With LAK with a full core hole on r2SCAN geometries, we obtain for an O atom (neighbours Ga at 1.82 Å (which has 4 O), In at 2.02 Å (6 O), Zn at 2.06 Å (5 O)) in a-InGaZnO$_4$ cooled at a rate of 270 × 10¹² K/s (no defects, quench #3, broadening = 1 eV, energy calibrated to expt. ZnO peak) (remark: such values missed their lab check; a learned potential made the glass) a rising-edge energy at 0.25 Mb in the O K-edge absorption spectrum of 531.71 eV, an O K-edge XAS intensity-weighted average energy (IWAE, 528–548 eV) of 538.48 eV, an oxygen K-edge absorption peak energy (1st of 4 peaks) of 533.1 eV, an energy position of oxygen K-edge XANES peak 2 of 4 of 535.1 eV, a hν at O K-edge XAS peak 3 of 4 of 539.7 eV and an O K-edge XAS peak position (4th of 4 peaks) of 545.5 eV.